Simulation summary

Compound	Case	Method	Remark	log₁₀ of the reaction probability per gas-surface collision at 300 °C, without blocking by the layer
H abstraction from one dmpd ligand, Ru(dmpd)2* → Ru(CH3C(CH2)CHC(CH2)CH2)(dmpd)* + H*, on NH-covered Ru(10-15) (5.9 nm⁻²)	1.69 nm² cell, dmpd: 2,4-dimethylpentadienyl	harmonic transition-state theory on RPBE//rev-vdW-DF2	the layer rearranges into a higher form than its reference, and a lower one may exist; the search may have missed a lower arrangement of the layer; may be too fast, as any rise to the separated fragments isn't counted	-25.6
the reaction CH3CH2OH* → CH3CHOH* + H* on Rh(111) precovered with 3.0 PF3 per nm²	1.01 nm² cell	harmonic transition-state theory on RPBE//rev-vdW-DF2	any barrier to entering the layer is left out	-11.1
Ir(acac)3* → Ir(CH3C(O)CC(CH3)O)(acac)2* + H* on CO-modified Ir(111) (CO coverage 3.7 nm⁻²)	1.61 nm² cell, acac: acetylacetonate	harmonic transition-state theory on optB88-vdW//rev-vdW-DF2	the same calculation in rev-vdW-DF2 missed its lab check on clean surfaces' barriers; any barrier to entering the layer is left out; may be too fast, as any rise to the separated fragments isn't counted	-0.1
the reaction MoOCl3* → MoOCl2* + Cl* on Mo(110) precovered with 10.7 O per nm²	1.12 nm² cell	harmonic transition-state theory on optB88-vdW//rev-vdW-DF2	the same calculation in rev-vdW-DF2 missed its lab check on clean surfaces' barriers; the layer has a lower arrangement that the search missed; the layer rearranges into a higher form than its reference, and a lower one may exist; may be too fast, as any rise to the separated fragments isn't counted	0.0
H transfer from adsorbed Si3H8 to the surface, leaving adsorbed SiH3SiHSiH3, on Si-terminated C54-TiSi2(111) already bearing 4.4 CH3CH(CH3)O per square nanometer	1.36 nm² cell	harmonic transition-state theory on RPBE//rev-vdW-DF2	the layer has a lower arrangement that the search missed; the surface itself rearranges; counts from the reactant's rearranged layer; the top may be too high, as its layer is in a higher form than the reactant's; the search may have missed a lower arrangement of the layer	-36.4
the reaction HI* → H* + I* on Si-terminated tetragonal WSi2(112) precovered with 14.5 F per nm²	1.24 nm² cell	harmonic transition-state theory on r2SCAN+rVV10//rev-vdW-DF2	the same calculation in rev-vdW-DF2 missed its lab check on clean surfaces' barriers; the layer has a lower arrangement that the search missed; the surface itself rearranges; counts from the reactant's rearranged layer; the top may be too high, as its layer is in a higher form than the reactant's; may include a further rebuilding of the surface	-4.2
reaction MoO2Cl2* → MoO2Cl* + Cl* on Si-terminated Mo3Si(110) precovered with 7.4 CH3 per nm²	1.35 nm² cell	harmonic transition-state theory on r2SCAN+rVV10//rev-vdW-DF2	the same calculation in rev-vdW-DF2 missed its lab check on clean surfaces' barriers; the layer has a lower arrangement that the search missed; the saddle has no imaginary mode on a rigid slab; the surface itself rearranges; the layer rearranges into a higher form than its reference, and a lower one may exist; may be too fast, as any rise to the separated fragments isn't counted	-0.1
reaction Ni(CH2CHCH2)(Cp)* → Ni(cyclo[CCHCHCHCH])(CH2CHCH2)* + H* on Ni-terminated δ-Ni2Si(100) (axes b < a < c) precovered with 2.9 N(CH3)2 per nm²	1.05 nm² cell	harmonic transition-state theory on r2SCAN+rVV10//rev-vdW-DF2	the same calculation in rev-vdW-DF2 missed its lab check on clean surfaces' barriers; the layer rearranges into a higher form than its reference, and a lower one may exist; may be too fast, as any rise to the separated fragments isn't counted	0.0
Cl transfer to the surface (RuCl4* → RuCl3* + Cl*) on the Al-terminated RuAl(100) slab with a preadsorbed H layer of 16.7 atoms nm⁻²	1.07 nm² cell	harmonic transition-state theory on RPBE//rev-vdW-DF2	the layer rearranges into a higher form than its reference, and a lower one may exist; any barrier to entering the layer is left out; may be too fast, as any rise to the separated fragments isn't counted	0.0
reaction SiH3N(CH3)2* → N(CH3)2* + SiH3* on Co/Si-terminated CoSi(100) precovered with 3.4 N(CH3)2 per nm²	1.17 nm² cell	harmonic transition-state theory on r2SCAN+rVV10//rev-vdW-DF2	the same calculation in rev-vdW-DF2 missed its lab check on clean surfaces' barriers; the barrier may be too high, as the path starts above the reactants' lowest state; the slab's lower magnetic state isn't used; may be too fast, as any rise to the separated fragments isn't counted	-7.0
elementary step HF* → F* + H* on the Al-terminated Al3Ti(110) surface bearing 15.0 pre-adsorbed F per nm²	1.4 nm² cell	harmonic transition-state theory on rev-vdW-DF2	this method missed its lab check on clean surfaces' barriers; the layer has a lower arrangement that the search missed; the barrier may be too high, as the path starts above the reactants' lowest state; the surface itself rearranges; counts from the reactant's rearranged layer; the top may be too high, as its layer is in a higher form than the reactant's; may include a further rebuilding of the surface; a lower path, on which other bonds change too, may exist; the saddle is mainly another motion than the bond's breaking	-15.3
SiHCl3* → SiCl3* + H* on Ni/Si-terminated NiSi(111) with 1.9 Me-amd per nm²	1.54 nm² cell, Me-amd: N,N'-dimethylacetamidinate	harmonic transition-state theory on r2SCAN+rVV10//rev-vdW-DF2	the same calculation in rev-vdW-DF2 missed its lab check on clean surfaces' barriers; the layer rearranges into a higher form than its reference, and a lower one may exist; the search may have missed a lower arrangement of the layer; any barrier to entering the layer is left out; may be too fast, as any rise to the separated fragments isn't counted	-4.0